formula & symmetry & case & method & remark & result \\
\hline
β-silicon nitride & P6_3/m & nitrogen vacancies, site N 6h, q=+1, no ph-e scattering, n_def = 1e20 cm^-3, directional avg. & PBEsol (partly with r2SCAN force constants) + T-matrix and Boltzmann transport & the same calculation in r2SCAN missed its lab check on dopants that give free carriers; the defect's scattering is probably a little low; this method makes the pure crystal's conductivity far too high; a lower structure may have been missed; this charge state may not be the stable one & increase in inverse thermal conductivity at 300 K 8.2 m K/kW \\
reaction TiCl* → Ti* + Cl* on Si-terminated C54-TiSi2(111) precovered with 8.8 Si per nm² & - & 1.36 nm² surface supercell & harmonic transition-state theory on rev-vdW-DF2 & this method missed its lab check on clean surfaces' barriers & decadic logarithm of the forward rate coefficient in s⁻¹ at 200 °C 0.9; decadic logarithm of the forward rate coefficient in s⁻¹ at 300 °C 2.8; decadic logarithm of the forward rate coefficient in s⁻¹ at 400 °C 4.2; base-10 logarithm of the per-site reverse rate constant in s⁻¹ at 300 °C and unit coverages 10.5 \\
Ag & Fm-3m & Pd migration by the vacancy mechanism, path: the lowest for long-range travel, on Ag's site, paired with a vacancy of Ag & r2SCAN & a rival form or path lies close; the same calculation in PBEsol missed its lab check & lowest principal value of the elastic dipole difference, saddle point minus orientation-averaged ground state (positive = expansive) 0.3 eV; intermediate principal value of the saddle-point elastic dipole tensor relative to the orientation-averaged ground state (positive = expansive) 0.3 eV; largest principal value of the saddle-point elastic dipole tensor relative to the orientationally averaged ground-state dipole tensor (positive for lattice expansion) 5.9 eV \\
SiH3/Cu(111) & - & 0.9 nm² surface supercell & optB88-vdW//rev-vdW-DF2 & at best metastable in rev-vdW-DF2 & adlayer formation energy per adsorbate at 8.9/nm², with gaseous SiH4 and H2 as reference states 0.10 eV \\
cleavage of hydrogen from surface-bound AlH(CH3)2Cl, with Al(CH3)2Cl and H both staying adsorbed, on RuAl(100) terminated by aluminum & - & - & RPBE//rev-vdW-DF2 & this method puts whole depositions too far uphill & energy change of the surface reaction, each species adsorbed on its own 0.20 eV \\
N on O's site in amorphous InGaZnO4 (cooled at 270 K/ps) & - & at an O site originally bonded to Zn at 2.00 Å, Zn at 2.00 Å, In at 2.09 Å, Ga at 2.26 Å & HSE06 & a learned potential made the glass; not checked against measurements, and a related check on crystals missed; the RPA puts such levels lower in energy; one site in one model; includes a lasting rearrangement of the glass & trap depth E_c − E_t (+1/−1) 0.42 eV \\
Ca:HfO2 in the antipolar Pbca phase, 3.12 cation% Ca, with compensating V_O on 1.56% of O sites & - & epitaxially strained to the (001) plane of the polar phase at -1% biaxial strain, in its own lowest-energy orientation, single Hf31CaO63 SQS & HSE06 on r2SCAN+rVV10 geometries & not checked against measurements & energy difference from the polar Pca2_1 film, E − E_film(Pca2_1) -19.9 meV per formula unit \\
amorphous oxide with a metal composition of In:Ga:Zn = 2:3:1 & - & In atom (bonded to 6 O at 2.05 to 2.27 Å), sample 2, generated by quenching, no defect introduced & LAK on r2SCAN geometries & such values missed their lab check, which had only other elements; a learned potential made the glass & ¹¹⁵In quadrupolar coupling constant C_Q 218 MHz \\